First-principles data

## MgCdZnO3 (magnesium cadmium zinc oxide) (Imm2), (100) surface, 6.7 Å film
PBEsol results
calculated smallest direct gap: 1.097 eV

## ordered Hf0.75Ti0.25O2 (Immm)
HSEsol results
calculated smallest direct gap: 4.280 eV

## (010) Ge2 N4 Sn1 surface (P2_1/m), 6.4 Å film
SCAN results
calculated smallest direct gap: 0.861 eV

## Cu3AlIn2O6 (copper aluminum indium oxide) (C2/m), (010) surface, 9.5 Å film
PBEsol results
calculated smallest direct gap: 0.375 eV

## GeSiN2O (P21), (100) surface, 19.2 Å film
PBE+D3(BJ) results
calculated smallest direct gap: 3.083 eV

## CdHgS2 (P3m1), (11-20) surface, 8.3 Å film
HSE06@PBE results
calculated smallest direct gap: 2.238 eV

## (11-20) ordered AlP0.5As0.5 surface (R3m), 3.9 Å film
LDA results
calculated smallest direct gap: 2.150 eV

## (11-20) Pb2 S2 Se1 Sn1 surface (P3m1), 6.4 Å film
PBE results
calculated smallest direct gap: 0.782 eV